BaGa3Al4 in #123 by r2SCAN meta-GGA => electrons per atom (filled shells, Al 3p) 2.0, band centre from the Fermi level (filled shells, Al 3p) -3.98 eV
KLiZrO3 in Cmcm by r2SCAN meta-GGA => electrons per atom (filled shells, K 3p) 6.0, band centre from the valence band top (filled shells, K 3p) -11.82 eV, electrons per atom (filled shells, Zr 4d) 1.8, band centre from the valence band top (filled shells, Zr 4d) -2.46 eV, electrons per atom (filled shells, O 2p) 5.1, band centre from the valence band top (filled shells, O 2p) -1.46 eV
LaAg4Ga in #216 by r2SCAN meta-GGA => electrons per atom (filled shells, La 5d) 2.2, band centre from the valence band top (filled shells, La 5d) -2.74 eV, electrons per atom (filled shells, La 4f) 0.2, band centre from the valence band top (filled shells, La 4f) -1.79 eV, electrons per atom (filled shells, Ag 4d) 9.8, band centre from the valence band top (filled shells, Ag 4d) -4.99 eV
Y2Pd2Ag in #127 by r2SCAN meta-GGA => electrons per atom (filled shells, Y 4d) 1.9, band centre from the Fermi level (filled shells, Y 4d) -2.52 eV, electrons per atom (filled shells, Pd 4d) 9.3, band centre from the Fermi level (filled shells, Pd 4d) -3.46 eV, electrons per atom (filled shells, Ag 4d) 9.8, band centre from the Fermi level (filled shells, Ag 4d) -4.84 eV
YPd8Ga4 in #139 by r2SCAN meta-GGA => electrons per atom (filled shells, Y 4d) 1.8, band centre from the Fermi level (filled shells, Y 4d) -3.05 eV, electrons per atom (filled shells, Pd 4d) 9.3, band centre from the Fermi level (filled shells, Pd 4d) -3.16 eV, electrons per atom (filled shells, Ga 4s) 1.0, band centre from the Fermi level (filled shells, Ga 4s) -7.54 eV
Sc6SnSi2 in #71 by r2SCAN meta-GGA => electrons per atom (filled shells, Si 3p) 3.3, band centre from the Fermi level (filled shells, Si 3p) -2.94 eV
Mg2GaVN4 in #31 by r2SCAN meta-GGA => electrons per atom (filled shells, N 2p) 4.4, band centre from the valence band top (filled shells, N 2p) -2.08 eV
TiNbNiAu in #99 by r2SCAN meta-GGA => electrons per atom (filled shells, Ti 3d) 2.9, band centre from the Fermi level (filled shells, Ti 3d) -1.86 eV, electrons per atom (filled shells, Nb 4d) 4.3, band centre from the Fermi level (filled shells, Nb 4d) -2.33 eV, electrons per atom (filled shells, Ni 3d) 8.8, band centre from the Fermi level (filled shells, Ni 3d) -2.06 eV
Cs3Y2(NH2)9 in #167 by r2SCAN meta-GGA => electrons per atom (filled shells, Cs 5p) 5.9, band centre from the valence band top (filled shells, Cs 5p) -8.06 eV, electrons per atom (filled shells, Y 4d) 1.3, band centre from the valence band top (filled shells, Y 4d) -2.37 eV, electrons per atom (filled shells, N 2p) 4.4, band centre from the valence band top (filled shells, N 2p) -2.76 eV
Li2TaNbIr2Al2 in #115 by r2SCAN meta-GGA => electrons per atom (filled shells, Al 3p) 2.6, band centre from the valence band top (filled shells, Al 3p) -3.01 eV
Co2PdZn8 in #71 by r2SCAN meta-GGA => electrons per atom (filled shells, Co 3d) 8.1, band centre from the Fermi level (filled shells, Co 3d) -2.09 eV, electrons per atom (filled shells, Pd 4d) 9.6, band centre from the Fermi level (filled shells, Pd 4d) -3.66 eV, electrons per atom (filled shells, Zn 3d) 10, band centre from the Fermi level (filled shells, Zn 3d) -7.65 eV
beta-manganese(II) pyrovanadate by r²SCAN+U => electrons per atom (filled shells, Mn 3d) 5.1, band centre from the valence band top (filled shells, Mn 3d) -2.63 eV, electrons per atom (filled shells, V 3d) 2.9, band centre from the valence band top (filled shells, V 3d) -4.75 eV, electrons per atom (filled shells, O 2p) 4.9, band centre from the valence band top (filled shells, O 2p) -3.91 eV
NiFeCr4S8 in F-43m by r2SCAN meta-GGA => electrons per atom (filled shells, S 3p) 4.7, band centre from the Fermi level (filled shells, S 3p) -3.74 eV
Ca2Ga3Sn in Cm by r2SCAN meta-GGA => electrons per atom (filled shells, Ga 4s) 1.2, band centre from the Fermi level (filled shells, Ga 4s) -6.49 eV, electrons per atom (filled shells, Ga 4p) 2.5, band centre from the Fermi level (filled shells, Ga 4p) -3.04 eV, electrons per atom (filled shells, Sn 5s) 1.4, band centre from the Fermi level (filled shells, Sn 5s) -7.60 eV
cupric selenite in #11 by r²SCAN+U+rVV10 => electrons per atom (filled shells, Cu 3d) 9.2, band centre from the valence band top (filled shells, Cu 3d) -3.56 eV, electrons per atom (filled shells, Se 4p) 2.1, band centre from the valence band top (filled shells, Se 4p) -5.01 eV, electrons per atom (filled shells, O 2p) 4.9, band centre from the valence band top (filled shells, O 2p) -3.21 eV
Tm2Fe2Si2C in #12 by r2SCAN meta-GGA => electrons per atom (filled shells, Tm 5d) 2.2, electrons per atom (filled shells, Fe 3d) 6.9, band centre from the Fermi level (filled shells, Fe 3d) -2.37 eV, electrons per atom (filled shells, Si 3p) 3.0, band centre from the Fermi level (filled shells, Si 3p) -3.32 eV, electrons per atom (filled shells, C 2p) 3.3